DFT results

monoclinic O$_5$SnW in Pm, (001) in-plane biaxial strain of -1% | PBE0@PBE | calculated bandgap energy 2.91 eV
ordered MoS$_{1.5}$Se$_{0.5}$, nanosheet | DFT-r2SCAN | calculated bandgap energy 1.85 eV
ZrMoPt4Si6 in Pm, +1.5% uniaxial strain along [001], other dimensions held | DFT-PBEsol | calculated bandgap energy 0.00 eV
TiSSe, sheet, on the lattice of SnSSe | DFT-PBE | calculated bandgap energy 0.34 eV